compound; symmetry; case; functional; remark; result
RhAg7; Fm-3m; -; HISS; -; electronic density of states near the Fermi level (within about 0.4 eV) 0.286 states/eV per atom
tetragonal Hf₄RhCu; P4/mmm; point defect Ag_Cu, substituted fraction x = 1/4; SG4; -; electronic density of states near the Fermi level (within about 0.4 eV) 0.692 states/eV per atom
Ni3Ti-type TiPt₃; -; point defect Pb_Pt (site 1 of 2), substituted fraction x = 1/24; DFT-PBEsol; -; electronic density of states near the Fermi level (within about 0.4 eV) 0.663 states/eV per atom
tetragonal ZrNi₂P₂; I4/mmm; -; DFT-PBEsol; -; electronic density of states near the Fermi level (within about 0.4 eV) 0.381 states/eV per atom
tetragonal Hf₂TaNbC₄; I4/mmm; point defect Si_C (next to 4 Hf, 1 Nb and 1 Ta), substituted fraction x = 1/16; DFT-PBEsol; -; electronic density of states near the Fermi level (within about 0.4 eV) 0.295 states/eV per atom
tetragonal Nb₂VPt; P4₂/mmc; point defect Hf_V, substituted fraction x = 1/8; DFT-PBEsol; doubtful; "electronic density of states near the Fermi level (within about 0.4 eV) 1.080 states/eV per atom; spin polarisation near the Fermi level 0.10 %; largest local magnetic moment (spin contribution) 0.698 Bohr magnetons"
Pt2CuAl; P4/mmm; Ca substituting for Pt, 1 in 16; hybrid DFT (HSE06); -; electronic density of states near the Fermi level (within about 0.4 eV) 0.196 states/eV per atom
triclinic Pd₄Se₂Te₅S; P1; -; r2SCAN+rVV10; -; electronic density of states near the Fermi level (within about 0.4 eV) 0.589 states/eV per atom
tetragonal W₂B; I4/mcm; point defect v_W⁰, supercell size: 24 atoms; DFT (r2SCAN); -; electronic density of states near the Fermi level (within about 0.4 eV) 0.461 states/eV per atom
tetragonal Pt₉Cu₂In; P4/mmm; -; vdW-DF3-opt1; -; electronic density of states near the Fermi level (within about 0.4 eV) 0.847 states/eV per atom
Ba2Pd4Sn3Bi; C222; Ga substituting for Sn (5-fold site), 1 in 9; DFT-PBEsol; -; electronic density of states near the Fermi level (within about 0.4 eV) 0.497 states/eV per atom
orthorhombic ZrNi₆Pt₂; Immm; -; DFT-PBEsol; -; "electronic density of states near the Fermi level (within about 0.4 eV) 1.305 states/eV per atom; ZrPt₈–ZrNi₈ mixing energy (I4/mmm endmembers as reference) -26.75 meV/atom"
monoclinic Ag₆Al₅; Cm; point defect Ge_Al (next to 4 Ag and 8 Al), substituted fraction x = 1/15; DFT (LDA); -; electronic density of states near the Fermi level (within about 0.4 eV) 0.317 states/eV per atom
ScHfZr2N4; P2/m; neutral Sc vacancy, 32-atom cell; hybrid DFT (HSE06); -; electronic density of states near the Fermi level (within about 0.4 eV) 0.215 states/eV per atom
tetragonal Pd₄Ag₅; I4/mmm; -; DFT (LDA); doubtful; electronic density of states near the Fermi level (within about 0.4 eV) 0.669 states/eV per atom
orthorhombic La₂NiO₄; Cmce; point defect Pb_La, 12.5% Pb doping; optB86b-vdW; -; "electronic density of states near the Fermi level (within about 0.4 eV) 0.218 states/eV per atom; spin polarisation near the Fermi level -29.22 %"